Calculated properties

[r²SCAN] ordered Mg2.5Zn0.5Al (Amm2): volume = 19 Å³/atom